First-principles data

A neutral carbon monovacancy in Ti3SiC2 (P63/mmc) (C chemical potential set to that of the pure element) was studied in r2SCAN (remark: not checked against measurements), where its defect formation energy equals 2.69 eV.